compound  space group  method  result
Zn$_2$Ga$_2$Al$_3$  C2/m  r²SCAN  average Zn Bader charge -0.27 e; average Ga Bader charge -0.38 e; average Al Bader charge 0.43 e
Y$_2$Co$_5$Ga$_2$  R$\bar{3}$m  r²SCAN  average Y Bader charge 1.58 e; average Co Bader charge -0.56 e; average Ga Bader charge -0.20 e